Simulation summary

crystal	space group	functional	result
H2Sb2HfO6	P-3m1	LDA+U	hole effective mass (harmonic mean over directions) 2.362 m_0
Sn5SeTe4	I4/mmm	PBEsol	cell volume per atom 30.2 Å³ per atom
PtNiSi	F-43m	LDA	electronic density of states near the Fermi level (within about 0.2 eV) 0.624 states/eV per atom; Fermi velocity averaged over the Fermi surface 6.515 10⁵ m/s
Cs2Ba2Cl3Br3	P-4m2	PBE	formation enthalpy -2.18 eV atom⁻¹